Simulation summary

We ran r2SCAN+rVV10 on F-43m InP(111)B on R3m MoS2(0001) and found that its interface separation energy is 0.35 J/m², its shortest interatomic distance across the interface is 2.62 Å and its interfacial dipole shift is 0.23 eV.
We ran r²SCAN on a Pd$_{2}$Si/diamond (111) Schottky junction and found that its interface energy E$_{int}$ is 3.97 J/m².
We ran r2SCAN+rVV10 with HSE06 band edges on cubic GaN (110) deposited on TeO$_{2}$ (101) and found that its valence band offset of GaN with respect to TeO$_{2}$ is 0.99 eV and its conduction band offset of GaN with respect to TeO$_{2}$ is -0.13 eV.
When Fm-3m Ir2P(111) on I41/amd HfSiO4(100) is calculated with r2SCAN+rVV10, the shortest interatomic distance across the interface is 2.07 Å and the interfacial dipole shift is -0.12 eV.
When a Rh$_{2}$Si/AlSb (110) Schottky junction is calculated with r2SCAN with HSE06 band edges (remark: this method failed a lab check: a barrier's change between two contacts on one III–V crystal; this method failed a lab check: a barrier's change between two nitrides or other such compounds on Si or Ge), the E$_{c}$ − E$_{F}$ at the interface is 0.92 eV and the E$_{F}$ − E$_{v}$ at the interface is 0.65 eV.
When Ti$_{3}$O (0001) on top of Pt (111) is calculated with r2SCAN+rVV10, the interface separation energy is 6.48 J/m², the shortest interatomic distance across the interface is 2.39 Å and the contact potential difference (CPD) is -1.04 eV.
We ran r²SCAN on a Re$_{2}$P/GaSb (110) Schottky junction and found that its interface energy E$_{int}$ is 1.50 J/m².
We ran HSE06 with spin–orbit coupling on the interface of In$_{0.1875}$Ga$_{0.8125}$As$_{0.875}$P$_{0.125}$ with AlP$_{0.3125}$As$_{0.6875}$ on a (110) GaAs substrate and found that its conduction band offset of AlP0.3125As0.6875 with respect to In0.1875Ga0.8125As0.875P0.125 is 0.092 eV, its valence band offset of In0.1875Ga0.8125As0.875P0.125 with respect to AlP0.3125As0.6875 is 0.709 eV, its calculated band gap of In$_{0.1875}$Ga$_{0.8125}$As$_{0.875}$P$_{0.125}$ is 1.182 eV and its calculated band gap of AlP0.3125As0.6875 is 1.983 eV.
We ran r2SCAN with HSE06 band edges on IrPt on amorphous HfO2 (remark: a learned potential made the glass; doubtful) and found that its E$_{F}$ − E$_{v}$ at the interface is 2.783 eV.
We ran r2SCAN+rVV10 on LaOBr (001) on top of Ir (100) (remark: this method missed its lab check) and found that its out-of-plane optical permittivity ε$_{∞}$,⊥ of the film is 4.27.
When amorphous La0.8Zr0.2O1.6 on monolayer MoTe2 is calculated with dielectric-dependent PBE0 (remark: a learned potential made the glass; this method failed its lab check), the calculated insulator band gap is 5.475 eV.
We ran r2SCAN+rVV10 on TiN (001) deposited on CaZrO$_{3}$ (001) (remark: this method failed a lab check: a work of adhesion's change between two substrates) and found that its work of interfacial separation per unit area is 1.15 J/m², its interfacial work of adhesion (bounded above by 2γ of the metal) is 1.15 J/m² and its contact angle is 111 degrees.